Simulation summary

V12Si3P in Pmmm by r2SCAN meta-GGA -> magnetization 0.10 T, electron spin polarisation at ε_F -28 %
Ca2Co4Ge3P in P4mm by r2SCAN meta-GGA -> magnetization 0.074 T, electron spin polarisation at ε_F 19 %
silver cobalt vanadium selenide (Ag2CoV2Se6) in C2/m, monoclinic by r2SCAN meta-GGA -> magnetization 0.14 T, electron spin polarisation at ε_F 15 %
vanadium telluride (V2Te3) in P21/m, monoclinic by r2SCAN meta-GGA -> magnetization 0.001 T, electron spin polarisation at ε_F 69 %
Cr4GaAl in P4/mmm by r2SCAN meta-GGA -> magnetization 0.011 T, electron spin polarisation at ε_F 32 %
sodium scandium neptunium nitride (Na4ScNp3N8) in C2/m, monoclinic by r2SCAN meta-GGA -> magnetization 0.10 T, electron spin polarisation at ε_F 100 %
Li4VF7 in F-43m by r2SCAN+U -> magnetization 0.16 T
GeLiNiO4 in Imma, orthorhombic by r2SCAN+U -> magnetization 0.17 T